Calculated properties

Formula & Symmetry & Theory & Remark & Mean electron effective mass [electron masses] \\
\hline
YVN$_{2}$ & P6$_{3}$/mmc, no. 194 & HSE06 & doubtful: the gap is so narrow that the bands may be inverted & 0.33 \\